- WTiSiC3 in P3m1, #156: DFT-HSE06 V/N 12.0 Å3/atom
- Sn4SiGe5 in R3m: PET-OMat-S (machine-learned potential) VRH shear modulus G 29.46 GPa, Young's modulus (Voigt–Reuss–Hill average) 73.29 GPa, elastic tensor component C11 91.59 GPa, elastic tensor component C12 28.91 GPa, elastic tensor component C13 22.11 GPa, elastic tensor component C33 99.41 GPa
- Pt3RhCu2Al6 in I4mm, +2% biaxial strain in the (001) plane: DFT-HSE06 average DOS within approximately ±0.4 eV of the Fermi level 0.283 states/eV per atom, average in-plane normal stress (+ tensile, − compressive) 4.195 GPa
- HfTiSi2S8 in I-4m2, #119: PBEsol+DMFT maximum PM-phase persistent d-shell moment 0.000 μ_B, largest instantaneous d-shell magnetic moment 1.474 μ_B
- NaSbTi2O6 in C2/m: PBEsol+U hole effective mass m_h* harmonically averaged over directions 1.058 m0
- VMnZn in I4mm, #107: DFT-r2SCAN lowest ω_opt(Γ) (< 0 if imaginary) 180.0 1/cm
- InAl3As4 in P3m1, #156: SOGGA V/N 24.0 Å3/atom
- CaPtAs2O8 in C2/m, #12, -1% biaxial strain in the (001) plane: DFT-r2SCAN strain-induced change in total energy 1.031 meV per atom, average in-plane normal stress (+ tensile, − compressive) -1.284 GPa